InF3 (01-12), ligand transfer F* + Hhfac → hfac* + HF, which hands hfac to a top In atom (originally bonded to 6 F), 1.17 nm² surface cell
functional: RPBE//r2SCAN+rVV10
remark: r2SCAN+rVV10 missed its lab check on barriers
reverse barrier (from the adsorbed state): 0.34 eV